Computed values

B2GP-PLYP-D3(BJ)//ωB97X-D3(BJ) predicts that the gas-phase dissociation HfCp2(OMe)2 → HfCp2(OMe) + OCH3 (remark: not checked against measurements) has a BDE at 0 K of 4.41 eV.

ωB97M-V//ωB97X-D3(BJ) gives the gas-phase dissociation Mo(NtBu)2(NH2) → Mo(NtBu)(NH2) + NtBu (remark: not checked against measurements) a BDE at 0 K of 4.65 eV.

ωB97M-V//ωB97X-D3(BJ) gives the gas-phase dissociation ZnMe2(NHMe2) → ZnMe2 + HNMe2 (remark: not checked against measurements) a BDE at 0 K of 0.38 eV.

r2SCAN-D4//ωB97X-D3(BJ) predicts that the gas-phase dissociation Pt(CO)3(PH3) → Pt(CO)2(PH3) + CO (remark: not checked against measurements) has a BDE at 0 K of 0.93 eV.